Q: What does DFT-PBEsol give for a single Ru adatom on TiN(111), with a full layer of O in the places of the next N, and H on one O in three (unreacted adsorbed state) (remark: the same calculation in r2SCAN+rVV10 missed its lab check; rests on an intact structure that is metastable against reacting with the surface; an idealized termination)?
A: The binding energy relative to the free atom (positive = bound) is 2.78 eV.

Task: estimate the r²SCAN+rVV10 result for a lone Ir ad-atom on Cu(100) (unreacted adsorbed state) (remark: this method missed its lab check).
Answer: binding energy relative to the free atom (positive = bound) 5.02 eV

Task: estimate the r²SCAN+rVV10 result for a single W adatom on 4H-SiC(0001), with one H on each top Si atom (surface reaction allowed) (remark: this method missed its lab check; it reacts with the surface, and a lower structure may well be missing).
Answer: binding energy relative to the free atom (positive = bound) 2.82 eV

Task: estimate the HSE06+D3(BJ)//r²SCAN+rVV10 result for a single Ru adatom on Si0.5Ge0.5(100)-(2×1), with one H on each dimer atom (surface reaction allowed) (remark: the same calculation in r2SCAN+rVV10 missed its lab check; an atom lies within the surface; it reacts with the surface, and a lower structure may well be missing).
Answer: binding energy relative to the free atom (positive = bound) 3.78 eV

Task: estimate the r²SCAN+rVV10 result for the Mo monomer on monolayer WSe2 (unreacted adsorbed state) (remark: this method missed its lab check).
Answer: binding energy relative to the free atom (positive = bound) 0.72 eV

Task: estimate the HSE06+D3(BJ)//r²SCAN+rVV10 result for a single Au adatom on hydroxylated α-Al2O3(0001), with 15.3 bridging OH per nm² (unreacted adsorbed state) (remark: the same calculation in r2SCAN+rVV10 missed its lab check).
Answer: binding energy relative to the free atom (positive = bound) 0.78 eV

Task: estimate the r²SCAN+rVV10 result for Ir_1 on clean AlN(10-10) (unreacted adsorbed state) (remark: this method missed its lab check).
Answer: binding energy relative to the free atom (positive = bound) 3.84 eV

Task: estimate the r²SCAN+rVV10 result for a single Mo adatom on Si(110), with one H on each top Si atom (including any reaction with the surface) (remark: this method missed its lab check; it reacts with the surface, and a lower structure may well be missing).
Answer: binding energy relative to the free atom (positive = bound) 2.95 eV

Task: estimate the r²SCAN+rVV10 result for Pt/1T-SnS2 monolayer (single adatom) (surface reaction allowed) (remark: this method missed its lab check; it reacts with the surface, and a lower structure may well be missing).
Answer: binding energy relative to the free atom (positive = bound) 4.97 eV

Q: What does rev-vdW-DF2 give for an individual W adatom on a bare (-111)-oriented monoclinic HfO2 substrate (unreacted adsorbed state) (remark: the same calculation in r2SCAN+rVV10 missed its lab check; rests on an intact structure that is metastable against reacting with the surface)?
A: The binding energy relative to the free atom (positive = bound) is 2.63 eV.

Task: estimate the DFT-PBEsol result for a graphene-supported single Ru adatom (unreacted adsorbed state) (remark: the same calculation in r2SCAN+rVV10 missed its lab check).
Answer: binding energy relative to the free atom (positive = bound) 2.33 eV

Task: estimate the r²SCAN+rVV10 result for a single Sb adatom on a free monolayer of MoS2, with one top S in 16 missing (unreacted adsorbed state) (remark: this method missed its lab check).
Answer: binding energy relative to the free atom (positive = bound) 3.23 eV